DFT results

Calculations on the band of the O-H stretch of hydrogen-bonded OH bonded to Si (the highest in wavenumber of 3 such; one mode per cell) at the reacting site after the step O-H* + Si(nPr)(OMe)3 → O-Si(OMe)3* + C3H8 on α-cristobalite SiO2(101) with 4.9 single silanols per nm² (1.6 nm² cell) with r2SCAN+rVV10 (remark: the product may have lower forms) yield a ⟨d⟩ of the stretching bonds of 0.972 angstrom, an interatomic force constant along the bond axis, from the Cartesian Hessian of 45.3 eV/Å² and a H···O hydrogen bond distance of 2.15 angstrom.